| formula | case | functional | remark | result |
|---|---|---|---|---|
| Mo(110)-(2×1) with 0.5 ML of O in threefold hollow sites | surface Mo atom (bonded to 2 O and 10 Mo, and to Cl of the adsorbate; 1.1 Å below the adsorbate-free surface's top heavy atom) beside intact adsorbed HfCp2Cl2, adsorbed at a surface density of 0.89 × 10¹⁴ per cm² | RPBE ΔSCF on r2SCAN+rVV10 geometries | its lab check passed, but had no case like this | Mo 3d5/2 binding energy (referenced to the Fermi level, calibrated to one measured line) 228.27 eV; Mo 3d5/2 relative binding energy (substrate line set to zero) 0.38 eV |
| α-cristobalite SiO2(101) with 4.9 single silanols per nm² | Mo atom (in Cl3HMoO2; bonded to 2 O and 3 Cl, and to O of the surface) of the adsorbed product of the step O-MoCl4* + H2O2 → O-MoCl3(OOH)* + HCl (earlier: MoCl5 binds at O-H and loses Cl as HCl), coverage 0.61 per nm² | PBEsol ΔSCF on r2SCAN+rVV10 geometries | its lab check passed, but had no case like this; its calibration, in a metal, may not carry over; the product may have lower forms; about the mean of a spin-split line; functionals disagree widely; less sure for a transition metal in a compound | Mo 3d5/2 core-level binding energy (CLBE, from the surface's pre-adsorption vacuum level, aligned to one measured peak) 237.68 eV |